Calculated properties

We ran DFT (r2SCAN) on a Ga atom occupying an Al lattice site in Nb4AlC2 [Cmcm] (1 out of 4) and found that its density of states within about 0.4 eV of the Fermi level is 0.402 states/eV per atom.
We ran DFT-PBEsol on ScZr12Zn3 [P4/mmm] and found that its density of states within about 0.4 eV of the Fermi level is 1.026 states/eV per atom.
We ran HSE03 on a Sb atom occupying a Ge lattice site in BaAuAl2Ge [I4mm] (1 out of 5) and found that its density of states within about 0.4 eV of the Fermi level is 0.281 states/eV per atom.
When CeRu2CP [Cmcm] is calculated with TASK, the density of states within about 0.4 eV of the Fermi level is 1.230 states/eV per atom.